{"compound": "CdInPS", "space_group": "R3m, rhombohedral", "system": "temperature: 300", "method": "Boltzmann equation in r2SCAN", "κl,avg at T = 300 K (r²SCAN) [W m⁻¹ K⁻¹]": 18.4, "κ_lat along the lowest-conductivity axis (T = 300 K, BTE, r²SCAN) [W m⁻¹ K⁻¹]": 17.90, "lattice thermal conductivity anisotropy ratio κ_max/κ_min at 300 K (BTE, r2SCAN)": 1.04, "r2SCAN Boltzmann-equation mean phonon linewidth relative to frequency at 300 K [%]": 0.64, "off-diagonal share of the lattice thermal conductivity at 300 K from r2SCAN Boltzmann transport [%]": 0.30}
{"compound": "SrBe₃O₄", "space_group": "P6̄2c, hexagonal", "system": "temperature: 300", "method": "Boltzmann equation in r2SCAN", "κl,avg at T = 300 K (r²SCAN) [W m⁻¹ K⁻¹]": 9.11, "κ_lat along the lowest-conductivity axis (T = 300 K, BTE, r²SCAN) [W m⁻¹ K⁻¹]": 8.84, "lattice thermal conductivity anisotropy ratio κ_max/κ_min at 300 K (BTE, r2SCAN)": 1.05, "mode-averaged phonon linewidth normalized by frequency at 300 K with the r2SCAN meta-GGA [%]": 1.8, "off-diagonal share of the lattice thermal conductivity at 300 K from r2SCAN Boltzmann transport [%]": 5.21}
{"compound": "zinc-blende AlSb", "system": "temperature: 300", "method": "Boltzmann equation in r2SCAN", "κl,avg at T = 300 K (r²SCAN) [W m⁻¹ K⁻¹]": 61.5, "κ_lat along the lowest-conductivity axis (T = 300 K, BTE, r²SCAN) [W m⁻¹ K⁻¹]": 61.50, "lattice thermal conductivity anisotropy ratio κ_max/κ_min at 300 K (BTE, r2SCAN)": 1.00, "r2SCAN Boltzmann-equation mean phonon linewidth relative to frequency at 300 K [%]": 0.17, "off-diagonal share of the lattice thermal conductivity at 300 K from r2SCAN Boltzmann transport [%]": 0.41, "lab value": "thermal conductivity 0.56 W/(cm K), or 56 W/(m K)"}
{"compound": "chalcopyrite CuBS₂", "system": "temperature: 300", "method": "Boltzmann equation in r2SCAN", "κl,avg at T = 300 K (r²SCAN) [W m⁻¹ K⁻¹]": 11.7, "κ_lat along the lowest-conductivity axis (T = 300 K, BTE, r²SCAN) [W m⁻¹ K⁻¹]": 11.08, "lattice thermal conductivity anisotropy ratio κ_max/κ_min at 300 K (BTE, r2SCAN)": 1.17, "r2SCAN Boltzmann-equation mean phonon linewidth relative to frequency at 300 K [%]": 1.60, "off-diagonal share of the lattice thermal conductivity at 300 K from r2SCAN Boltzmann transport [%]": 1.91}
{"compound": "ordered Cd₀.₅Zn₀.₅Se", "space_group": "P4̄m2, tetragonal", "system": "temperature: 300", "method": "Boltzmann equation in r2SCAN", "κl,avg at T = 300 K (r²SCAN) [W m⁻¹ K⁻¹]": 7, "κ_lat along the lowest-conductivity axis (T = 300 K, BTE, r²SCAN) [W m⁻¹ K⁻¹]": 6.62, "lattice thermal conductivity anisotropy ratio κ_max/κ_min at 300 K (BTE, r2SCAN)": 1.09, "r2SCAN Boltzmann-equation mean phonon linewidth relative to frequency at 300 K [%]": 1.82, "off-diagonal share of the lattice thermal conductivity at 300 K from r2SCAN Boltzmann transport [%]": 1.24}
{"compound": "ordered Ga₀.₂Al₀.₈As", "space_group": "R3m, rhombohedral", "system": "temperature: 300", "method": "Boltzmann equation in r2SCAN", "κl,avg at T = 300 K (r²SCAN) [W m⁻¹ K⁻¹]": 45.6, "κ_lat along the lowest-conductivity axis (T = 300 K, BTE, r²SCAN) [W m⁻¹ K⁻¹]": 28.64, "lattice thermal conductivity anisotropy ratio κ_max/κ_min at 300 K (BTE, r2SCAN)": 1.89, "r2SCAN Boltzmann-equation mean phonon linewidth relative to frequency at 300 K [%]": 0.30, "off-diagonal share of the lattice thermal conductivity at 300 K from r2SCAN Boltzmann transport [%]": 0.00}
{"compound": "BePt2S3", "space_group": "I-4m2", "system": "temperature: 300", "method": "Boltzmann equation in r2SCAN", "κl,avg at T = 300 K (r²SCAN) [W m⁻¹ K⁻¹]": 52.0, "κ_lat along the lowest-conductivity axis (T = 300 K, BTE, r²SCAN) [W m⁻¹ K⁻¹]": 25.03, "lattice thermal conductivity anisotropy ratio κ_max/κ_min at 300 K (BTE, r2SCAN)": 2.62, "r2SCAN Boltzmann-equation mean phonon linewidth relative to frequency at 300 K [%]": 0.31, "off-diagonal share of the lattice thermal conductivity at 300 K from r2SCAN Boltzmann transport [%]": 0.07}
{"compound": "LaYO₂Te", "space_group": "I4mm, tetragonal", "system": "temperature: 300", "method": "Boltzmann equation in r2SCAN", "κl,avg at T = 300 K (r²SCAN) [W m⁻¹ K⁻¹]": 5.2, "κ_lat along the lowest-conductivity axis (T = 300 K, BTE, r²SCAN) [W m⁻¹ K⁻¹]": 2.32, "lattice thermal conductivity anisotropy ratio κ_max/κ_min at 300 K (BTE, r2SCAN)": 2.89, "r2SCAN Boltzmann-equation mean phonon linewidth relative to frequency at 300 K [%]": 1.90, "off-diagonal share of the lattice thermal conductivity at 300 K from r2SCAN Boltzmann transport [%]": 2.44}
{"compound": "wurtzite BAs", "system": "temperature: 300", "method": "Boltzmann equation in r2SCAN", "κl,avg at T = 300 K (r²SCAN) [W m⁻¹ K⁻¹]": 1071.9, "κ_lat along the lowest-conductivity axis (T = 300 K, BTE, r²SCAN) [W m⁻¹ K⁻¹]": 885.46, "lattice thermal conductivity anisotropy ratio κ_max/κ_min at 300 K (BTE, r2SCAN)": 1.32, "r2SCAN Boltzmann-equation mean phonon linewidth relative to frequency at 300 K [%]": 0.03, "off-diagonal share of the lattice thermal conductivity at 300 K from r2SCAN Boltzmann transport [%]": 0.00, "lab value": "BAs (zincblende, F-43m): thermal conductivity 1300 W/(m K) (single crystal, 298 K, nearly defect-free)"}
{"compound": "HfNiSi", "space_group": "F-43m", "system": "temperature: 300", "method": "Boltzmann equation in r2SCAN", "κl,avg at T = 300 K (r²SCAN) [W m⁻¹ K⁻¹]": 29.9, "κ_lat along the lowest-conductivity axis (T = 300 K, BTE, r²SCAN) [W m⁻¹ K⁻¹]": 29.94, "lattice thermal conductivity anisotropy ratio κ_max/κ_min at 300 K (BTE, r2SCAN)": 1.00, "r2SCAN Boltzmann-equation mean phonon linewidth relative to frequency at 300 K [%]": 0.46, "off-diagonal share of the lattice thermal conductivity at 300 K from r2SCAN Boltzmann transport [%]": 0.13}
{"compound": "MgSc2S4", "space_group": "Fd-3m", "system": "temperature: 300", "method": "Boltzmann equation in r2SCAN", "κl,avg at T = 300 K (r²SCAN) [W m⁻¹ K⁻¹]": 10.3, "κ_lat along the lowest-conductivity axis (T = 300 K, BTE, r²SCAN) [W m⁻¹ K⁻¹]": 10.31, "lattice thermal conductivity anisotropy ratio κ_max/κ_min at 300 K (BTE, r2SCAN)": 1.00, "r2SCAN Boltzmann-equation mean phonon linewidth relative to frequency at 300 K [%]": 1.11, "off-diagonal share of the lattice thermal conductivity at 300 K from r2SCAN Boltzmann transport [%]": 4.47}
{"compound": "Mg₂ZnF₆", "space_group": "P4₂/mnm, tetragonal", "system": "temperature: 300", "method": "Boltzmann equation in r2SCAN", "κl,avg at T = 300 K (r²SCAN) [W m⁻¹ K⁻¹]": 9.5, "κ_lat along the lowest-conductivity axis (T = 300 K, BTE, r²SCAN) [W m⁻¹ K⁻¹]": 8.97, "lattice thermal conductivity anisotropy ratio κ_max/κ_min at 300 K (BTE, r2SCAN)": 1.18, "r2SCAN Boltzmann-equation mean phonon linewidth relative to frequency at 300 K [%]": 1.80, "off-diagonal share of the lattice thermal conductivity at 300 K from r2SCAN Boltzmann transport [%]": 7.00}
{"compound": "HfTaCoNiSi₂", "space_group": "R3m, rhombohedral", "system": "temperature: 300", "method": "Boltzmann equation in r2SCAN", "κl,avg at T = 300 K (r²SCAN) [W m⁻¹ K⁻¹]": 23.4, "κ_lat along the lowest-conductivity axis (T = 300 K, BTE, r²SCAN) [W m⁻¹ K⁻¹]": 22.79, "lattice thermal conductivity anisotropy ratio κ_max/κ_min at 300 K (BTE, r2SCAN)": 1.04, "r2SCAN Boltzmann-equation mean phonon linewidth relative to frequency at 300 K [%]": 0.44, "off-diagonal share of the lattice thermal conductivity at 300 K from r2SCAN Boltzmann transport [%]": 0.27}
{"compound": "SrCaTi2Pd4Sb4", "space_group": "I-4", "system": "temperature: 300", "method": "Boltzmann equation in r2SCAN", "κl,avg at T = 300 K (r²SCAN) [W m⁻¹ K⁻¹]": 2.49, "κ_lat along the lowest-conductivity axis (T = 300 K, BTE, r²SCAN) [W m⁻¹ K⁻¹]": 2.46, "lattice thermal conductivity anisotropy ratio κ_max/κ_min at 300 K (BTE, r2SCAN)": 1.03, "r2SCAN Boltzmann-equation mean phonon linewidth relative to frequency at 300 K [%]": 1.20, "off-diagonal share of the lattice thermal conductivity at 300 K from r2SCAN Boltzmann transport [%]": 6.00}
{"compound": "ordered Ga₀.₅Al₀.₅Ge₀.₅Si₀.₅As", "space_group": "P3m1, trigonal", "system": "temperature: 300", "method": "Boltzmann equation in r2SCAN", "κl,avg at T = 300 K (r²SCAN) [W m⁻¹ K⁻¹]": 47.5, "κ_lat along the lowest-conductivity axis (T = 300 K, BTE, r²SCAN) [W m⁻¹ K⁻¹]": 37.49, "lattice thermal conductivity anisotropy ratio κ_max/κ_min at 300 K (BTE, r2SCAN)": 1.40, "r2SCAN Boltzmann-equation mean phonon linewidth relative to frequency at 300 K [%]": 0.30, "off-diagonal share of the lattice thermal conductivity at 300 K from r2SCAN Boltzmann transport [%]": 0.25}
{"compound": "LiAl₂PS₂", "space_group": "I4̄m2, tetragonal", "system": "temperature: 300", "method": "Boltzmann equation in r2SCAN", "κl,avg at T = 300 K (r²SCAN) [W m⁻¹ K⁻¹]": 39.3, "κ_lat along the lowest-conductivity axis (T = 300 K, BTE, r²SCAN) [W m⁻¹ K⁻¹]": 15.65, "lattice thermal conductivity anisotropy ratio κ_max/κ_min at 300 K (BTE, r2SCAN)": 3.26, "r2SCAN Boltzmann-equation mean phonon linewidth relative to frequency at 300 K [%]": 0.62, "off-diagonal share of the lattice thermal conductivity at 300 K from r2SCAN Boltzmann transport [%]": 0.27}
{"compound": "Zn15In2P12", "space_group": "C2/c", "system": "temperature: 300", "method": "Boltzmann equation in r2SCAN", "κl,avg at T = 300 K (r²SCAN) [W m⁻¹ K⁻¹]": 0.67, "κ_lat along the lowest-conductivity axis (T = 300 K, BTE, r²SCAN) [W m⁻¹ K⁻¹]": 0.50, "lattice thermal conductivity anisotropy ratio κ_max/κ_min at 300 K (BTE, r2SCAN)": 1.51, "r2SCAN Boltzmann-equation mean phonon linewidth relative to frequency at 300 K [%]": 7.09, "off-diagonal share of the lattice thermal conductivity at 300 K from r2SCAN Boltzmann transport [%]": 65.62}
{"compound": "TiSn3O8", "space_group": "Cmmm", "system": "temperature: 300", "method": "Boltzmann equation in r2SCAN", "κl,avg at T = 300 K (r²SCAN) [W m⁻¹ K⁻¹]": 22.6, "κ_lat along the lowest-conductivity axis (T = 300 K, BTE, r²SCAN) [W m⁻¹ K⁻¹]": 18.65, "lattice thermal conductivity anisotropy ratio κ_max/κ_min at 300 K (BTE, r2SCAN)": 1.44, "r2SCAN Boltzmann-equation mean phonon linewidth relative to frequency at 300 K [%]": 1.30, "off-diagonal share of the lattice thermal conductivity at 300 K from r2SCAN Boltzmann transport [%]": 2.00}
{"compound": "SiTe₂", "space_group": "Fdd2, orthorhombic", "system": "temperature: 300", "method": "Boltzmann equation in r2SCAN", "κl,avg at T = 300 K (r²SCAN) [W m⁻¹ K⁻¹]": 0.30, "κ_lat along the lowest-conductivity axis (T = 300 K, BTE, r²SCAN) [W m⁻¹ K⁻¹]": 0.22, "lattice thermal conductivity anisotropy ratio κ_max/κ_min at 300 K (BTE, r2SCAN)": 1.71, "r2SCAN Boltzmann-equation mean phonon linewidth relative to frequency at 300 K [%]": 5.86, "off-diagonal share of the lattice thermal conductivity at 300 K from r2SCAN Boltzmann transport [%]": 37.10}
{"compound": "BaDy₂O₄", "space_group": "Pnma, orthorhombic", "system": "temperature: 300", "method": "Boltzmann equation in r2SCAN", "κl,avg at T = 300 K (r²SCAN) [W m⁻¹ K⁻¹]": 5.8, "κ_lat along the lowest-conductivity axis (T = 300 K, BTE, r²SCAN) [W m⁻¹ K⁻¹]": 3.76, "lattice thermal conductivity anisotropy ratio κ_max/κ_min at 300 K (BTE, r2SCAN)": 2.41, "mode-averaged phonon linewidth normalized by frequency at 300 K with the r2SCAN meta-GGA [%]": 2.3, "off-diagonal share of the lattice thermal conductivity at 300 K from r2SCAN Boltzmann transport [%]": 7.00}
{"compound": "antifluorite Ca₂Ge", "system": "temperature: 300", "method": "Boltzmann equation in r2SCAN", "κl,avg at T = 300 K (r²SCAN) [W m⁻¹ K⁻¹]": 6.5, "κ_lat along the lowest-conductivity axis (T = 300 K, BTE, r²SCAN) [W m⁻¹ K⁻¹]": 6.50, "lattice thermal conductivity anisotropy ratio κ_max/κ_min at 300 K (BTE, r2SCAN)": 1.00, "r2SCAN Boltzmann-equation mean phonon linewidth relative to frequency at 300 K [%]": 1.61, "off-diagonal share of the lattice thermal conductivity at 300 K from r2SCAN Boltzmann transport [%]": 3.73}
{"compound": "SiB₄O₈", "space_group": "C2, monoclinic", "system": "temperature: 300", "method": "Boltzmann equation in r2SCAN", "κl,avg at T = 300 K (r²SCAN) [W m⁻¹ K⁻¹]": 55.6, "κ_lat along the lowest-conductivity axis (T = 300 K, BTE, r²SCAN) [W m⁻¹ K⁻¹]": 43.60, "lattice thermal conductivity anisotropy ratio κ_max/κ_min at 300 K (BTE, r2SCAN)": 1.69, "r2SCAN Boltzmann-equation mean phonon linewidth relative to frequency at 300 K [%]": 0.45, "off-diagonal share of the lattice thermal conductivity at 300 K from r2SCAN Boltzmann transport [%]": 0.35}
{"compound": "Cs3YSb2", "space_group": "Ibam", "system": "temperature: 300", "method": "Boltzmann equation in r2SCAN", "κl,avg at T = 300 K (r²SCAN) [W m⁻¹ K⁻¹]": 0.47, "κ_lat along the lowest-conductivity axis (T = 300 K, BTE, r²SCAN) [W m⁻¹ K⁻¹]": 0.37, "lattice thermal conductivity anisotropy ratio κ_max/κ_min at 300 K (BTE, r2SCAN)": 1.84, "r2SCAN Boltzmann-equation mean phonon linewidth relative to frequency at 300 K [%]": 4.02, "off-diagonal share of the lattice thermal conductivity at 300 K from r2SCAN Boltzmann transport [%]": 16.35}
{"compound": "Be₃SiAs₂Te₂", "space_group": "P4̄m2, tetragonal", "system": "temperature: 300", "method": "Boltzmann equation in r2SCAN", "κl,avg at T = 300 K (r²SCAN) [W m⁻¹ K⁻¹]": 64.7, "κ_lat along the lowest-conductivity axis (T = 300 K, BTE, r²SCAN) [W m⁻¹ K⁻¹]": 41.49, "lattice thermal conductivity anisotropy ratio κ_max/κ_min at 300 K (BTE, r2SCAN)": 1.84, "r2SCAN Boltzmann-equation mean phonon linewidth relative to frequency at 300 K [%]": 0.22, "off-diagonal share of the lattice thermal conductivity at 300 K from r2SCAN Boltzmann transport [%]": 0.08}